Calculated properties

Within r2SCAN, a (110)-oriented B2 NiAl surface (remark: on (110), next to Ni) is found to have an E_TS(H₂ dissociation, r²SCAN) of 0.21 eV.
Within r2SCAN, a (11-2)-oriented intermetallic Re₃Ni₇ surface [C2/m, No. 12] (remark: on (11−2), next to Re) is found to have an E_TS(H₂ dissociation, r²SCAN) of -0.51 eV.
a (010)-oriented CeTe₂S surface [Cmcm, No. 63] was studied in r2SCAN (remark: on (010), next to Te, at a higher saddle than the lowest, with the bond at 0.97 Å), where its E_TS(H₂ dissociation, r²SCAN) equals 2.37 eV.
Within r2SCAN, the (10-12) surface of Lu3SeS2 [P-3m1] (remark: on (10−12), next to Lu) is found to have an E_TS(H₂ dissociation, r²SCAN) of 0.49 eV.
a (001)-oriented AgAlP₂S₆ surface [C2, No. 5] was studied in r2SCAN (remark: on (001), next to Al and S), where its E_TS(H₂ dissociation, r²SCAN) equals 1.56 eV.
Within r2SCAN, a (213) slab of niobium gallium silicide (Nb₅GaSi₂) [I4/mcm, No. 140] (remark: on (213), next to Nb, at a higher saddle than the lowest, with the bond at 0.84 Å) is found to have an E_TS(H₂ dissociation, r²SCAN) of -0.49 eV.
The (010) surface of AgCuGeSe3 [Cc] was studied in r2SCAN (remark: on (010), next to Ge and Se, at a higher saddle than the lowest, with the bond at 1.05 Å), where its E_TS(H₂ dissociation, r²SCAN) equals 1.11 eV.